ordered Ta0.5Nb0.5C (R-3m), vanadium atom occupying a Nb lattice site, substitution level 1/7
functional: DFT (PBEsol)
density of states within about 0.4 eV of the Fermi energy: 0.347 states/eV per atom

SnSiGe2 (Pm), As substituting for Ge (site 2 of 6), 16.7% As
functional: DFT-LDA
density of states within about 0.4 eV of the Fermi energy: 0.208 states/eV per atom

tantalum niobium tungsten sulfide (TaNbW2S8) (Pmm2)
functional: GFN1-xTB (tight binding)
density of states within about 0.4 eV of the Fermi energy: 0.512 states/eV per atom

barium carbide (Ba3C) (P-31m)
functional: DFT (PBE)
density of states within about 0.4 eV of the Fermi energy: 0.929 states/eV per atom

CuPt-ordered In0.5Ga0.5Sb (R3m), Sn atom occupying an In lattice site, x_Sn = 25%
functional: DFT (PBEsol)
density of states within about 0.4 eV of the Fermi energy: 0.181 states/eV per atom

cobalt platinum palladium silicide (Co2PtPdSi4) (Pm), neutral Pt antisite on the Co site (next to 2 Co, 2 Pd and 6 Si), 32-atom simulation cell
functional: DFT (PBE)
density of states within about 0.4 eV of the Fermi energy: 0.253 states/eV per atom

intermetallic Zr2MoRh3 (R-3m), neutral Zr vacancy defect, 24-atom simulation cell
functional: DFT-LDA
remark: doubtful: the average over energy may be far from the value at the Fermi level itself, and can even change the other way
density of states within about 0.4 eV of the Fermi energy: 0.876 states/eV per atom

Ag5Hg (P3m1), Au substituting for Ag (site 6 of 10), 10% Au
functional: DFT (PBEsol)
density of states within about 0.4 eV of the Fermi energy: 0.276 states/eV per atom